{"compound": "hydroxylated m-HfO2(-111) with 2.3 terminal and 2.3 bridging OH groups per nm²", "system": "band of the rock of CH3 bonded to Si (mixed with the antisymmetric Si-C stretch of CH3 bonded to Si; the 2nd highest in wavenumber of 3 such; 2 modes per cell) at the reacting site after the step O-H* + SiMe3(NMe2) → O-SiMe3* + HNMe2, 1.3 nm² per periodic cell", "method": "DFT-PBEsol", "remark": "such values missed their lab check in r2SCAN+rVV10; the product may have lower forms", "intensity-weighted harmonic frequency ΣI_iω_i/ΣI_i [cm-1]": 724}
{"compound": "AlN(0001) with NH2 and NH3 coadsorbed in a 3:1 ratio and occupying all top-layer Al sites", "system": "band of the scissor of NH2 bonded to Al (the higher in wavenumber of 2 such; 2 modes per cell), 1.0 nm² per periodic cell", "method": "DFT-PBEsol", "remark": "the slab has an unscreened polarization field", "intensity-weighted harmonic frequency ΣI_iω_i/ΣI_i [cm-1]": 1519}
{"compound": "NH2/NH-terminated β-Si3N4(0001) (6.0 NH2 nm⁻², 6.0 NH nm⁻²)", "system": "band of the antisymmetric deformation of CH3 bonded to N (mixed with the antisymmetric deformation of CH3 bonded to C; scissor of CH2 bonded to C and N; 6 modes per cell) at the reacting site after the step N-H* + Hf(NEtMe)4 → N-Hf(NEtMe)3* + HNEtMe, 1.5 nm² per periodic cell", "method": "rev-vdW-DF2", "remark": "such values missed their lab check in r2SCAN+rVV10; the product may have lower forms", "intensity-weighted harmonic frequency ΣI_iω_i/ΣI_i [cm-1]": 1433}
{"compound": "amorphous SiO2 surface carrying 4.1 × 10¹⁴ OH/cm²", "system": "band of the rock of CH3 bonded to N (mixed with the antisymmetric N-C stretch of CH3 bonded to N; the 4th highest in wavenumber of 4 such; one mode per cell) at the reacting site before the step O-H* + O-SiMe2(NMe2)* → (O)2SiMe2* + HNMe2 (earlier: SiMe2(NMe2)2 binds at O-H and loses NMe2 as HNMe2), 1.5 nm² per periodic cell", "method": "rev-vdW-DF2", "remark": "such values missed their lab check in r2SCAN+rVV10; one small patch, and a learned potential made the glass", "ω_harm [cm-1]": 1037}
{"compound": "clean Si0.75Ge0.25(001)-2×1", "system": "band of the antisymmetric Si-H stretch of SiH3 bonded to Si (one mode per cell) at the reacting site after the step SiH4(g) → SiH3* + H* (at the two atoms of one dimer (bare Si and bare Si)), 2.4 nm² per periodic cell", "method": "rev-vdW-DF2", "remark": "the product may have lower forms", "ω_harm [cm-1]": 2146}
{"compound": "diamond cubic silicon", "space_group": "Fd-3m, no. 227", "system": "B(Si)-N(Si) associate, charge 0, C3v symmetry, local vibrational mode: the highest of 2, 2-fold degenerate", "method": "RPBE at r²SCAN's lattice", "harmonic vibrational frequency (64-site supercell, single k-point) [cm-1]": 702}
{"compound": "gaseous SbS2", "system": "name: antimony disulfide", "method": "ωB97X-D3(BJ)", "harmonic normal-mode frequency no. 1 of 3 counted from the lowest [cm-1]": 132, "harmonic normal-mode frequency no. 2 of 3 counted from the lowest [cm-1]": 416, "harmonic normal-mode frequency no. 3 of 3 counted from the lowest [cm-1]": 469}
{"compound": "CuAu-type In0.5Ga0.5As", "system": "Si(Ga)-H(i) associate, In and Ga in alternate (001) planes (the real alloy is mostly random), charge 0, Cs symmetry, local vibrational mode: the 2nd highest of 5, a bend or wag of H across its bond to Si", "method": "PBEsol at r²SCAN's lattice", "harmonic vibrational frequency (64-site supercell, single k-point) [cm-1]": 835}
{"compound": "gaseous SnOF2⁻", "system": "doublet, anion of: difluorooxotin", "method": "ωB97X-D3(BJ)", "harmonic normal-mode frequency no. 1 of 6 counted from the lowest [cm-1]": 139, "harmonic normal-mode frequency no. 2 of 6 counted from the lowest [cm-1]": 160, "harmonic normal-mode frequency no. 3 of 6 counted from the lowest [cm-1]": 179, "harmonic normal-mode frequency no. 4 of 6 counted from the lowest [cm-1]": 496, "harmonic normal-mode frequency no. 5 of 6 counted from the lowest [cm-1]": 508, "harmonic normal-mode frequency no. 6 of 6 counted from the lowest [cm-1]": 570}
{"compound": "4H-silicon carbide", "space_group": "P63mc, no. 186", "system": "F(i)-F(i) associate, 4H polytype, charge 0, C1 symmetry, local vibrational mode: the 2nd highest of 2, in a phonon gap", "method": "PBEsol at r²SCAN's lattice", "remark": "its lab check passed, but had no case like this", "harmonic vibrational wavenumber [cm-1]": 625}
{"compound": "(OH + H)/Ge(100)-(2×1) with one pair on every dimer and all pairs oriented alike along the row", "system": "band of the antisymmetric N-C stretch of CH3 bonded to N (mixed with the skeletal bend at Hf bonded to three N and O; 3 modes per cell) at the reacting site after the step O-H* + Hf(NMe2)4 → O-Hf(NMe2)3* + HNMe2, 1.3 nm² per periodic cell", "method": "DFT-PBEsol", "remark": "the product may have lower forms", "intensity-weighted harmonic frequency ΣI_iω_i/ΣI_i [cm-1]": 1172}
{"compound": "GaN(10-10), with one F on each top Ga and one H on each top N", "system": "band of the antisymmetric Ga-N stretch of NH bonded to three Ga (mixed with the skeletal bend at NH bonded to three Ga; skeletal bend at Ga bonded to F and three N; 11 modes per cell), 1.0 nm² per periodic cell", "method": "r²SCAN+rVV10", "remark": "less sure, as it couples to atoms that were held", "intensity-weighted harmonic frequency ΣI_iω_i/ΣI_i [cm-1]": 598, "harmonic wavenumber after deuteration (H → D) [cm-1]": 552}
{"compound": "bare ruthenium (0001) substrate", "system": "loss peak (mostly the C-H stretch of CH2 bonded to C and three Ru; the lower in wavenumber of 2 such) in the infrared difference spectrum (after less before, reacting groups only, field normal to the surface, 20 cm-1 line width) of the step Et* + H* → C2H6 (earlier: C2H6 dissociates at a bond to H), 1.0 nm² per periodic cell", "method": "r²SCAN+rVV10", "remark": "such values missed their lab check in r2SCAN+rVV10; the product may have lower forms", "ω_harm [cm-1]": 2307}
{"compound": "alpha-aluminum oxide", "space_group": "R-3c, no. 167", "system": "C(O)-H(i) associate, charge -1, C1 symmetry, local vibrational mode: the 2nd highest of 4, a bend or wag of H across its bond to C", "method": "DFT-r2SCAN", "harmonic vibrational wavenumber [cm-1]": 1164}
{"compound": "InGaZnO4", "space_group": "P2/m", "system": "N on O's site next to N on O's site, Ga and Zn ordered in rows, charge +3, C1 symmetry, local vibrational mode: the only one found about its light atoms, mainly a stretch of N-N", "method": "DFT-r2SCAN", "remark": "its lab check passed, but had no case like this; further local modes may be missing", "harmonic vibrational wavenumber [cm-1]": 1884, "harmonic LVM frequency (defect nitrogen pair as ¹⁵N¹⁵N instead of ¹⁴N¹⁴N) [cm-1]": 1820}
{"compound": "gaseous BiH3⁺", "system": "doublet, rearranged, cation of: bismuth trihydride", "method": "ωB97X-D3(BJ)", "harmonic normal-mode frequency no. 1 of 6 counted from the lowest [cm-1]": 210, "harmonic normal-mode frequency no. 2 of 6 counted from the lowest [cm-1]": 512, "harmonic normal-mode frequency no. 3 of 6 counted from the lowest [cm-1]": 602, "harmonic normal-mode frequency no. 4 of 6 counted from the lowest [cm-1]": 886, "harmonic normal-mode frequency no. 5 of 6 counted from the lowest [cm-1]": 1948, "harmonic normal-mode frequency no. 6 of 6 counted from the lowest [cm-1]": 4009}